Computed values

HSE06 run on Al vacancy near the interface of pseudomorphic Al0.25Ga0.75N on GaN(0001), 1.0-Å depth in Al0.25Ga0.75N relative to interface 2, where Al0.25Ga0.75N meets the (000-1) N-face of GaN, 4 bonds to N (remark: one site in one model; this method missed its lab check) finished: a_iso (14N, atom with the most spin, q = -1) = 18.7 MHz
HSE06 run on Ga dangling bond with three N back-bonds plus an added F atom near the interface between Si3N4 and the polar faces of Al0.25Ga0.75N, in Al0.25Ga0.75N, 0.6 Å from the metal-polar Al0.25Ga0.75N(0001)/Si3N4 interface (no. 1) (remark: one site in one model; the passivant also bonds to other atoms; this method missed its lab check) finished: a_iso (14N, atom with the most spin, q = +1) = 17.3 MHz
HSE06+D3(BJ) run on an S vacancy with added NH near the interface of amorphous HfO2 on monolayer MoS2, 1.5 Å into the monolayer MoS2 from interface 1 (remark: one site in one model; the passivant doesn't stay bonded at the defect; this method missed its lab check) finished: a_iso (14N, atom with the most spin, q = +1) = 25.4 MHz